Formula  Symmetry  Case  Functional  Remark  Result
Sn3GeO8  Immm, no. 71  Ga substituting for Sn (site 2 of 2), 1 of 6 replaced  DFT-LDA  doubtful  total spin moment per cell 0.167 Bohr magnetons; maximum local spin moment 0.024 Bohr magnetons
BN  P-6m2  neutral N vacancy (site 2 of 2), 36-atom cell  DFT-LDA  -  total spin moment per cell 0.906 Bohr magnetons; maximum local spin moment 0.103 Bohr magnetons
B4 magnesium monoxide  -  neutral Mg monovacancy, supercell size: 36 atoms  r2SCAN meta-GGA  -  total spin moment per cell 2 Bohr magnetons; maximum local spin moment 0.385 Bohr magnetons
carbon (C)  Fd-3m, no. 227  neutral C self-interstitial, supercell size: 32 atoms  DFT (PBEsol)  -  total spin moment per cell 2 Bohr magnetons; maximum local spin moment 0.279 Bohr magnetons
poitevinite (H2CuSO5)  -  N substituting for O (site 2 of 5), N doping level: 10%  r2SCAN+rVV10  -  total spin moment per cell 1 Bohr magnetons; maximum local spin moment 0.702 Bohr magnetons
CsFeS2  Imm2  N substituting for S (6-fold site), 1 in 16  vdW-DF-C09  -  total spin moment per cell 1 Bohr magnetons; maximum local spin moment 2.982 Bohr magnetons
CdZnSnO4  Pmc21, no. 26  N substituting for O (site 1 of 4), N doping level: 12.5%  DFT (PBEsol)  doubtful: the k-mesh, or the interpolation on it, may be too coarse  total spin moment per cell 1.029 Bohr magnetons
Na4SeSO8  F222, no. 22  N substituting for O (4-fold site), 1 of 16 replaced  r2SCAN meta-GGA  -  total spin moment per cell 1 Bohr magnetons; maximum local spin moment 0.557 Bohr magnetons
MgZn2O3  P3m1, no. 156  Li substituting for Mg (site 1 of 2), 1 of 6 replaced  DFT (PBEsol)  doubtful  total spin moment per cell 0.024 Bohr magnetons; maximum local spin moment 0.002 Bohr magnetons
GaAl2N3  P-3m1, no. 164  neutral Al-on-N antisite (next to 6 Al), supercell size: 24 atoms  DFT (PBEsol)  doubtful: the moment doesn't fit the electron count, so bands are partly filled on this k-mesh  total spin moment per cell 0.625 Bohr magnetons; maximum local spin moment 0.092 Bohr magnetons
Sc2TiSiO7  Cm, no. 8  neutral Sc monovacancy, supercell size: 33 atoms  r2SCAN meta-GGA  -  total spin moment per cell 3 Bohr magnetons; maximum local spin moment 0.471 Bohr magnetons
ZrHfO4  P21/m, no. 11  Y substituting for Zr, 1 of 4 replaced  DFT (PBE)  -  total spin moment per cell 1 Bohr magnetons; maximum local spin moment 0.497 Bohr magnetons
GaAlTe2  -  neutral Ga-on-Te antisite (next to 3 Ga) in a sheet, under -0.8% of biaxial strain in its plane, 36-atom cell  HSEsol  doubtful  total spin moment per cell 1 Bohr magnetons
Hf3S5Se  P3m1, no. 156  neutral S monovacancy (site 2 of 5), supercell size: 36 atoms  r2SCAN+D3(BJ)  doubtful: the moment doesn't fit the electron count, so bands are partly filled on this k-mesh  total spin moment per cell 1.21 Bohr magnetons; maximum local spin moment 0.155 Bohr magnetons
GaN  P63mc  neutral Ga vacancy, under +4.5% of biaxial strain in the (0001) plane, 36-atom cell  DFT (PBE)  -  total spin moment per cell 3.001 Bohr magnetons; maximum local spin moment 0.457 Bohr magnetons
Mo2SSeTe2  P3m1, no. 156  Fe substituting for Mo (next to 6 Te), 1 of 8 replaced  rev-vdW-DF2  -  total spin moment per cell 2.003 Bohr magnetons; maximum local spin moment 1.797 Bohr magnetons
BiFe2AlO6  R3, no. 146  neutral Al monovacancy, supercell size: 40 atoms  AM05  -  total spin moment per cell 3 Bohr magnetons; maximum local spin moment 3.721 Bohr magnetons
ScIn2GaO6  R3, no. 146  Cd substituting for Ga, 1 of 4 replaced  DFT (PBE)  -  total spin moment per cell 1 Bohr magnetons; maximum local spin moment 0.106 Bohr magnetons
zinc blende aluminium arsenide  F-43m, no. 216  Se substituting for As, 1 of 16 replaced  r2SCAN+D3(BJ)  doubtful  total spin moment per cell 0.137 Bohr magnetons; maximum local spin moment 0.002 Bohr magnetons
LiCu3Al4O8  C2, no. 5  Zn substituting for Al (site 1 of 3), 1 of 8 replaced  PBE+D3  -  total spin moment per cell 1 Bohr magnetons; maximum local spin moment 0.258 Bohr magnetons
Si3Ge3N8  R3, no. 146  neutral N monovacancy (next to 3 Ge), supercell size: 28 atoms  PBE+D3  -  total spin moment per cell 0.948 Bohr magnetons; maximum local spin moment 0.116 Bohr magnetons
corundum-type diindium trioxide  R-3c, no. 167  Hg substituting for In, 1 of 12 replaced  DFT (PBE)  -  total spin moment per cell 1 Bohr magnetons; maximum local spin moment 0.130 Bohr magnetons
Mg2SnGeO6  R3, no. 146  neutral Ge monovacancy, supercell size: 40 atoms  DFT (PBEsol)  -  total spin moment per cell 4.001 Bohr magnetons; maximum local spin moment 0.474 Bohr magnetons
MgZn3O4  Cm, no. 8  neutral Zn monovacancy (site 3 of 3), -2.4% biaxial strain in the (11-20) plane, 32-atom supercell  DFT-LDA  doubtful: the moment doesn't fit the electron count, so bands are partly filled on this k-mesh  total spin moment per cell 1.86 Bohr magnetons; maximum local spin moment 0.392 Bohr magnetons
Sn2TiGeSe8  P-4, no. 81  In substituting for Sn, 1 of 4 replaced  TASK  -  total spin moment per cell 0.997 Bohr magnetons; maximum local spin moment 0.076 Bohr magnetons
K2Be2AsP  P-6m2, no. 187  Ge substituting for As, 1 of 4 replaced  DFT (PBE)  doubtful: the moment doesn't fit the electron count, so bands are partly filled on this k-mesh  total spin moment per cell 0.556 Bohr magnetons; maximum local spin moment 0.067 Bohr magnetons
Ga5AlP6  P3m1, no. 156  neutral P monovacancy (site 5 of 6), supercell size: 36 atoms  PBE+D3(BJ)  doubtful: the moment doesn't fit the electron count, so bands are partly filled on this k-mesh  total spin moment per cell 0.881 Bohr magnetons; maximum local spin moment 0.050 Bohr magnetons
LuSi2TaO8  I-4  neutral Si vacancy (site 1 of 2), 24-atom cell  DFT (PBE)  -  total spin moment per cell 4 Bohr magnetons; maximum local spin moment 0.603 Bohr magnetons
red copper oxide (Cu2O)  Pn-3m, no. 224  Cd substituting for Cu, 1 of 16 replaced  DFT (PBE)  doubtful  total spin moment per cell 0.238 Bohr magnetons; maximum local spin moment 0.026 Bohr magnetons
InGaAl4N6  P3m1, no. 156  Ti substituting for Al (site 3 of 4), 1 of 16 replaced  DFT-LDA  doubtful: the moment doesn't fit the electron count, so bands are partly filled on this k-mesh  total spin moment per cell 0.762 Bohr magnetons; maximum local spin moment 0.489 Bohr magnetons
LiCoF4  P21/c, no. 14  neutral Co monovacancy, supercell size: 36 atoms  DFT (PBE)  not the ground state; doubtful  total spin moment per cell 11 Bohr magnetons
hafnium titanate (HfTiO4)  Pmc21, no. 26  Nb substituting for Ti, 1 of 4 replaced  PBE0  doubtful  total spin moment per cell 0.500 Bohr magnetons; maximum local spin moment 0.140 Bohr magnetons